Simulation summary

## O(2×2)/Ru(0001) surface with hcp-site O at 1/4 ML coverage, surface Ru atom (bonded to H and 9 Ru, and to Si of the adsorbate; 1.1 Å below the adsorbate-free surface's top heavy atom) beside reacted SiH2(NHtBu)2 (split into C8H20N2Si (on O and Ru) and 2 × H (on Ru)), coverage 0.57 × 10¹⁴ cm⁻²
r2SCAN on r2SCAN+rVV10 geometries results
remark: other products may be lower
ground-state QTAIM charge of Ru: -0.18 e
final-state Bader charge of Ru, including the core-hole charge: -0.46 e

## bare Cu(111), Ru atom (bonded to 5 C, and to 2 Cu of the surface) of intact adsorbed tricarbonyl(1,3-cyclohexadiene)ruthenium, coverage 1.14 per nm²
r2SCAN on r2SCAN+rVV10 geometries results
remark: partly dissociated, with a bond stretched by over 18%; at best metastable, as a reacted form is lower
ground-state QTAIM charge of Ru: 0.47 e
final-state Bader charge of Ru, including the core-hole charge: 0.14 e
adsorbate's uptake of Bader electrons in response to core ionisation (overstates the charge transfer): 0.93

## ruthenium interstitial in amorphous SiBCN with 8% hydrogen, charge state +1, averaged over cells
r2SCAN meta-GGA results
remark: the glass is a bond-switching model; the guest binds to a flaw of the glass in some cells; charge or spin leaves the guest in some cells
Bader charge on the ruthenium (Ru) atom before migration: 0.30 e
network deformation energy of the glass in the initial configuration of the diffusion hop: -0.06 eV